First-principles data

According to HISS, a rhombohedral ordered InAs0.4Sb0.6(11-20) slab (R-3m, #166) (4.1 Å film) (remark: doubtful: it includes the strain energy of another functional's geometry) has a surface energy γ of 0.23 J m-2. According to HSE06 hybrid DFT, a monoclinic La1 Pd2 Sn2(010) slab (C2/m, #12) (13.6 Å film) (remark: doubtful: it includes the strain energy of another functional's geometry) has a surface energy γ of 1.17 J m-2. At the DFT-LDA level, an orthorhombic Ca1 Pd2 Sb1(110) slab (Pnma, #62) (7.8 Å film) (remark: doubtful: it includes the strain energy of another functional's geometry) shows a surface energy γ of 1.16 J m-2. According to DFT (PBEsol), an orthorhombic Ga2 Ni1 Y1(001) slab (Cmcm, #63) (6.6 Å film) has a surface energy γ of 1.67 J m-2.